Crystal, Symmetry, System, Theory, Bader charge of Bi at the site nearest the fault plane [e], Closest bismuth–aluminum contact at the position nearest the plane of the fault [Å], Bi off-site displacement (site nearest the fault plane) [Å], Bader charge of Bi far from the fault [e], Smallest bismuth–aluminum separation well away from the fault [Å], Distance of the Bi atom from its ideal site in the bulk-like region far from the fault [Å]
AlP, F-43m, "Bi on P's site at the intrinsic stacking fault on (111), charge 0", r2SCAN (VASP), -1.8, 2.621, 0.01, -1.8, 2.615, 0.00